DFT results

With DFT (PBE), we obtain for Sn2GeSi in P3m1 (at 1.5 GPa) a volume of 28 Å³ per atom.